With r2SCAN meta-GGA, we obtain for a dilute Si solute in NiRhP [P4/nmm] (remark: it replaces P; with a chemical potential of -1.65 eV for the replaced atom) a heat of solution from its element of -1.79 eV. Calculations on Cl_O in rhombohedral CdK2O6Se2 [#166] (under the most favorable growth conditions for the defect) with r²SCAN with HSE06 band edges yield a formation energy with Fermi level at valence band top (charge +1) of -0.16 eV, a formation energy with Fermi level at valence band top (charge 0) of 2.29 eV and a formation energy with Fermi level at valence band top (charge -1) of 5.75 eV. Calculations on interstitial H in TlBiTe2 [R-3m] (in the growth that favours it most) with r²SCAN+rVV10 with HSE06 band edges yield a formation energy with Fermi level at valence band top (charge +1) of 1.34 eV and a formation energy with Fermi level at valence band top (charge -1) of 2.34 eV. With r2SCAN meta-GGA, we obtain for the (101) facet of orthorhombic AlCuSeTe [#24] (Cu termination above Te, from the bulk band edges) an ionization energy of 5.03 eV. With r2SCAN meta-GGA, we obtain for the (001) surface of Cd2GeSiP4 [I-4] (ending in half a plane of P over CdSi, from the bulk band edges) an electron affinity of 4.14 eV. Calculations on F on O's site next to Ge on Ga's site in β-Ga2O3 [C2/m] with r2SCAN meta-GGA yield a metastable transition level above valence band (+2/+1) of 2.94 eV and a metastable transition level above valence band (+1/0) of 2.58 eV. With r²SCAN with HSE06 band edges, we obtain for N_O in rhombohedral B2K2O6Zr [#166] a zero phonon line (electron capture at charge 0) of 2.92 eV, a relaxation energy (electron capture at charge 0) of 1.26 eV, a mean phonon energy (electron capture at charge 0) of 84 meV, a lower bound on the Huang Rhys factor (electron capture at charge 0) of 14.9, a classical barrier to nonradiative capture (electron capture at charge 0) of 0.55 eV and an emission peak if radiative (electron capture at charge 0) of 1.66 eV. Calculations on the (110) facet of olivine ferric phosphate (half a plane of O termination above Fe, half a plane of O and P) with r²SCAN+U yield an outer atoms move out from slab middle (O) of -0.16 Å. Calculations on the (10-14) surface of Y4Rh9Ge5 [R-3m] (ending in Y over RhGe) with r2SCAN meta-GGA yield a work function of 4.11 eV. With r2SCAN meta-GGA, we obtain for a Zn_Ga-Cu_Ga pair in gallium arsenide a lowest energy found relative to the nearest pair (charge -3, 5.67 Å apart) of -0.18 eV. Calculations on S on F's site in orthorhombic YF3 [Pnma] (site 4c at 0.48 0.25 0.91, in the growth that favours it most) with r²SCAN with HSE06 band edges (remark: further charges may be stable) yield a formation energy with Fermi level in mid gap of 2.79 eV. Calculations on v_Se in monoclinic tin selenohypodiphosphate [#14] (4e site (0.1, 0.19, 0.94)) with DD-RSH-CAM yield a transition level above valence band (+2/0) of 0.27 eV, a transition level below conduction band (+2/0) of 1.45 eV, a transition level above valence band (0/-2) of 1.55 eV and a transition level below conduction band (0/-2) of 0.17 eV. Calculations on the (001) facet of tetragonal SbSmTe [#129] (Te termination above Sm) with r²SCAN+rVV10 yield a surface energy of 0.50 J/m2. Calculations on N on Se's site in YAgSe2 [P212121] (site 4a at 0.23 0.99 0.53) with HSE06 hybrid DFT yield a transition level above valence band (0/-1) of 0.03 eV and a transition level below conduction band (0/-1) of 2.03 eV. With r²SCAN+rVV10, we obtain for the (0001) facet of hexagonal HgP2 [#194] (half a plane of Hg termination above P, from the bulk band edges) an electron affinity of 4.64 eV. With r2SCAN meta-GGA, we obtain for the (10-10) facet of trigonal CaCd2P2 [#164] (half a plane of Ca termination above CdP) a surface energy of 0.79 J/m2. With r²SCAN+rVV10 with HSE06 band edges, we obtain for interstitial Co in 2H-WSe2 [P63/mmc] (in the growth that favours it most) a formation energy with Fermi level in mid gap of 2.13 eV. With HSE06 hybrid DFT, we obtain for v_Ga in tetragonal As4Ga2SiZn [#121] (remark: further charges may be stable) a transition level above valence band (+3/+2) of 0.00 eV, a transition level below conduction band (+3/+2) of 1.68 eV, a transition level above valence band (+2/+1) of 0.24 eV, a transition level below conduction band (+2/+1) of 1.44 eV, a transition level above valence band (+1/-1) of 0.56 eV and a transition level below conduction band (+1/-1) of 1.12 eV. Calculations on the (10-10) surface of PbTaS2 [P63/mmc] (ending in half a plane of Pb2S4 over Ta) with r2SCAN meta-GGA yield an outer atoms move out from slab middle (Pb) of 0.23 Å. With r2SCAN meta-GGA, we obtain for the (001) facet of monoclinic lithium dysprosium tetraphosphate [#15] (half a plane of O termination above O, half a plane of O and P) (remark: 4f levels left out) a filled surface states above valence top of 1.67 eV, an empty surface states below conduction bottom of 0.11 eV and a tensile surface stress averaged over directions of 0.8 N/m. With r²SCAN with HSE06 band edges, we obtain for Si on Ga's site in Ag2CdZn3Ga2S8 [P1] (site 1a at 0.98 0.99 0.51, in the growth that favours it most) a formation energy with Fermi level in mid gap of 0.44 eV. With r²SCAN+U, we obtain for monoclinic Ag2Mn3O12V3 [#15] a net magnetic moment of 0.70 μB/atom. Calculations on a configurationally random alloy of Ni2Si0.75Ge0.25O4 [#227] with r²SCAN+U yield a formation energy of -1.93 eV/atom. With r²SCAN+rVV10, we obtain for the (10-1) facet of 1T''-vanadium ditelluride (Te termination above V) a tensile surface stress averaged over directions of 0.6 N/m. With r²SCAN+rVV10, we obtain for the (010) facet of orthorhombic Ba5SSe4 [#71] (Ba5SSe4 termination above Ba5SSe4) an outer atoms move out from slab middle (Ba) of -0.06 Å, an outer atoms move out from slab middle (Se) of -0.01 Å and an outer atoms move out from slab middle (S) of -0.14 Å. Calculations on In on Cd's site in HgCd7Te8 [F-43m] (site 24g at 0.0 0.25 0.25) with DD-RSH-CAM yield a transition level above valence band (+1/0) of 1.64 eV and a transition level below conduction band (+1/0) of 0.00 eV. With RPA+ on HSE06's orbitals, we obtain for Sn_i migration in aluminum oxide (corundum, +4 charge state) (remark: 1 of the search's elastic bands or relaxations gave no result, which could hide a lower path; In r2SCAN a form with the displaced host atom further from the guest, or the host further rearranged, lies up to 0.4 eV below the lowest compact form; r2SCAN's value in the smaller cell, where this and the later corrections are taken, differs from the larger cell's by 0.21 eV; this method missed its lab check) a migration barrier (in all three dimensions) of 3.99 eV. Calculations on the (1-11) facet of triclinic C18H20CuN4O6 [#2] (H termination above OH4, from the bulk band edges) with r²SCAN+rVV10 yield an electron affinity of 3.81 eV. With r²SCAN+rVV10, we obtain for the (110) facet of monoclinic Ag2HgSe2SiTe2 [#5] (half a plane of Hg termination above Te and, on the other side, half a plane of Hg termination above Se) a mean surface energy of 0.38 J/m² and a mean tensile surface stress averaged over directions of -0.1 N/m. With r²SCAN+rVV10, we obtain for hexagonal Po2Se [#186] a layer strain when freed of -0.6 %, a layer spacing in the crystal of 6.34 Å and a shortest contact between layers of 3.65 Å. With r²SCAN+rVV10, we obtain for BaCaPdGa [R3m] a volume of 32.9 Å³/atom. With r2SCAN meta-GGA, we obtain for the (100) facet of tetragonal CoIn5Sm [#123] (half a plane of In termination above SmCoIn2) a work function of 4.14 eV.